Formula, Space group, Case, Theory, Result
ZB indium phosphide, -, F interstitial (F_i), HSE, "distance from the F atom to its nearest neighbour, P (charge +1) 1.71 Å; distance from the F atom to its nearest neighbour, In (charge -1) 2.40 Å"
zinc-blende GaP, F-43m, interstitial F, DD-RSH-CAM, "distance from the F atom to its nearest neighbour, P (charge +1) 1.67 Å"